First-principles data

We ran DD-PBE0 on HSE06 geometries on Ti on Ga's site in zinc-blende GaP (F-43m) (charge 0, spin 1/2, about D2 symmetry, nucleus: P with 4 Ga at 2.36 Å, 5.95 Å from the atom with the most spin, mean of 4 alike) (remark: the isotropic part lacks core polarization) and found that its isotropic ³¹P hyperfine coupling constant is 3.62 MHz and its ³¹P anisotropic hyperfine coupling constant b (A∥ = a + 2b) is 0.34 MHz.

When a N–vacancy defect pair (N_P–V_P) in ZB indium(III) phosphide (charge 0, spin 1/2, about C1 symmetry, nucleus: P with 4 In at 2.54 to 2.58 Å, 6.64 Å from the atom with the most spin) is calculated with r2SCAN on HSE06 geometries (remark: this charge is never the stable one; the isotropic part lacks core polarization), the isotropic ³¹P hyperfine coupling constant is 76.2 MHz and the ³¹P anisotropic hyperfine coupling constant b (A∥ = a + 2b) is 7.59 MHz.